First-principles data

## Al2PdAgO4 (space group R-3m, #166), (10-14) face
r2SCAN results
E_vac − EF: 4.7 eV

## MoSr3O6 (space group P2_1/c, #14)
r2SCAN results
calculated band gap Eg: 2.7 eV

## TiMg2O3 (space group P6_3/mmc, #194)
r2SCAN results
formation energy per atom: -2.9 eV atom⁻¹

## Co16Zr3Lu5 (space group P-4m2, #115)
r2SCAN, Reuss's bound at 300 K results
r2SCAN-calculated K_Reuss at 300 K: 127.4 GPa

## MoPo2 (space group P6_3/mmc, #194)
r2SCAN+D4 results
bulk modulus: 36 GPa

## Mo2NbLa2TlO12 (space group P4/nbm, #125)
r2SCAN results
ρ_calc: 5.92 g cm⁻³
energy relative to the most stable decomposition products: 39 meV atom⁻¹
cohesive energy per atom: 6.16 eV atom⁻¹

## In2Ni2O7 (space group Fd-3m, #227), (331) face, no spin
r2SCAN+U results
remark: may be polar
E_surf: 1.7 J m⁻²

## Mg3Se4 (space group P-421m)
Meep, on r2SCAN+rVV10 with the gap of HSE06 results
extinction ratio of the wire-grid polariser at a wavelength of 193 nm: 31.4 dB
wire-grid polarizer transmittance at 193 nm: 26 %

## ScAgO2 (space group R-3m, #166), wavelength: 193
HSE06 results
index of refraction at λ = 193 nm (HSE06): 2.66
Δn at 193 nm (HSE06 bands): 0.142

## PrOs2 (space group P63/mmc)
r2SCAN results
degree of current spin polarization (negative when minority-spin dominated): 0.00 %
lowest Drude plasma frequency in any crystal direction: 3.76 eV
maximum directional plasma frequency ωp,max: 3.84 eV
bulk resistivity times mean free path, ρ0λ: 11.8 10⁻¹⁶ Ω m²
(ρλ)_min (best transport axis): 11.4 10⁻¹⁶ Ω m²
resistivity × electron MFP, worst axis: 12.0 10⁻¹⁶ Ω m²

## InSbSe (space group Pnma, #62)
HSE06 results
calculated band gap Eg: 1.5 eV

## RhCoFe2 (space group Pmma, #51)
r2SCAN results
formation energy per atom: -0.2 eV atom⁻¹

## anatase titanium dioxide (space group I4_1/amd, #141)
r2SCAN results
total magnetic moment per atom: 0.0 μ_B/atom

## ZrSc2N3 (space group Immm, #71)
r2SCAN+rVV10 results
total magnetic moment per atom: 0.0 μ_B/atom

## Sc4Lu2SiS5 (space group Cmcm, #63), (310) face
r2SCAN results
E_vac − EF: 3.3 eV

## ScMo2C2H (space group Imm2, #44)
a learned potential, harmonic, on a structure that the potential relaxed and DFT didn't results
lowest Γ-point optical phonon frequency from a machine-learned potential (negative if imaginary): 195 cm-1
ML-potential frequency of the top Gamma-point phonon excluding the LO shift: 1127 cm-1
lowest cell-doubling zone-boundary phonon frequency (MLIP, imaginary modes shown as negative): 71 cm-1
imaginary soft-mode frequency from an ML potential (most negative value, 0 if none): 0 cm-1
highest phonon frequency from a machine-learned interatomic potential: 1133 cm-1
mean phonon frequency ⟨ω⟩ (MLIP): 471 cm-1

## Ti3SnO (space group Cmcm)
r2SCAN results
ρ_calc: 6.24 g cm⁻³
energy relative to the most stable decomposition products: 59 meV atom⁻¹
cohesive energy per atom: 5.34 eV atom⁻¹
electronic density of states at the Fermi level N(EF): 0.69 per eV per atom

## In4MgSe7 (space group P2_1, #4)
HSEsol results
calculated band gap Eg: 1.7 eV

## BiMg3Sb5 (space group R3m, #160)
r2SCAN+rVV10 results
formation energy per atom: -0.2 eV atom⁻¹

## InAu2Tm2 (space group P4/mbm, #127)
r2SCAN results
formation energy per atom: -0.9 eV atom⁻¹

## Y3LiC (space group Pm-3m, #221)
r2SCAN results
ρ_calc: 3.83 g cm⁻³
energy relative to the most stable decomposition products: 106 meV atom⁻¹
cohesive energy per atom: 4.46 eV atom⁻¹
electronic density of states at the Fermi level N(EF): 0.57 per eV per atom

## Bi3SrBa6F8 (space group P4/mmm, #123)
r2SCAN+rVV10 results
cell volume per atom: 26 Å³/atom

## Al4La2Sr6O15 (space group Cc, #9)
HSE06 results
calculated band gap Eg: 5.6 eV

## tin monosulfide (space group C2, #5)
r2SCAN+rVV10 results
formation energy per atom: -0.5 eV atom⁻¹
experiment: SnS (Pnma): formation enthalpy -100 kJ/mol, or -0.518 eV/atom (298 K)

## cadmium thioaluminate (space group Imma, #74)
r2SCAN results
calculated band gap Eg: 3.0 eV
experiment: CdAl2S4 (tetragonal, I-4): band gap 4.2 eV (approximate)

## Mn7Co2N9 (space group C2/m, #12)
r2SCAN results
formation energy per atom: -0.4 eV atom⁻¹

## Rb2TiMo3O12 (space group C2), (110) surface
r2SCAN results
E_surf: 0.2 J m⁻²

## Bi6Ba5O18 (space group C2/c, #15)
r2SCAN results
bulk modulus: 117 GPa

## yttrium oxide (space group R-3c, #167), temperature: 300
HSE06 results
BTE-predicted c-direction phonon thermal conductivity κph at 300 K in HSE06: 12.51 W/(m K)
experiment: Y2O3 (Ia-3): thermal conductivity 13.4 W/(m K) (single crystal, 298 K)

## Bi4Sm3 (space group P4/nmm, #129)
r2SCAN+rVV10 results
formation energy per atom: -1.0 eV atom⁻¹

## BiTlSe4 (space group P4/nbm, #125)
HSE06 results
remark: without spin-orbit coupling
calculated band gap Eg: 0.3 eV

## W4NbGe2Si8 (space group I4/mmm, #139)
PBEsol results
cell volume per atom: 14 Å³/atom